harmonic transition-state theory on r²SCAN+rVV10//rev-vdW-DF2 predicts that the splitting of surface-bound MoBr4 into adsorbed MoBr3 and one bromine adatom on the silicon-terminated (110) face of Mo3Si precovered with 7.4 chlorine atoms per square nanometer (simulation cell of 1.35 nm² in the surface plane) (remark: the same calculation in rev-vdW-DF2 missed its lab check on clean surfaces' barriers; the layer rearranges into a higher form than its reference, and a lower one may exist; any barrier to entering the layer is left out; may be too fast, as any rise to the separated fragments isn't counted) has a decadic logarithm of the reactive sticking coefficient at 300 °C in the absence of blocking by the layer of -1.0.

r²SCAN+rVV10 gives the reaction Ga-O + NH3 → Ga-NH2 + H-O of one molecule with one Ga-O bond in amorphous InGaZnO4 (at one 1.84 Å bond picked as typical, with the attacked Ga bonded to 4 O, and the leaving O to 2 Ga and 1 Zn at angles of 118° and 122° to the bond) (remark: a learned potential made the glass) a theoretical Eg(Γ) before the molecule arrives of 1.32 eV and a theoretical band gap Eg of the simulation cell (Γ point, pre-reactive complex) of 1.55 eV.

RPBE gives Ta_4 cluster on the clean NiAl(110) surface (lowest-energy isomer identified, without surface reaction) (remark: the same calculation in r2SCAN+rVV10 missed its lab check) an average adatom–adatom binding energy per atom of the cluster, isolated-adatom reference (positive = attractive) of 1.28 eV, an E_detach (one atom to an isolated adatom) of 1.93 eV, an E/atom above the bulk metal of 1.66 eV, a mean adsorption energy per atom relative to free atoms (positive = exothermic) of 5.82 eV and an E_frag (2 + 2 atoms, fragments adsorbed) of 2.97 eV.

HSE06 gives Te on Si's site near the interface of pseudomorphic Si0.75Ge0.25 on Si(001) (2.0 Å on the Si side of interface 1, site bonded to 4 Si atoms) (remark: one site in one model; this method missed its lab check) an isotropic hyperfine coupling constant A_iso of the 29Si nucleus with the most spin density, charge state +1 of -30.5 MHz.